{"compound": "a Si dangling bond (backed by three Si) with N in place of the Si near the interface of Al2O3 on Si(001)", "system": "0.9 Å into the Si from interface 1, the upper (001) face of Si against Al2O3", "method": "HISS", "remark": "one site in one model; not checked against measurements", "passivation reaction energy (negative if exothermic) exchanging atoms with N2 molecules and Si (Fermi level at mid-gap of Si) [eV]": -1.39}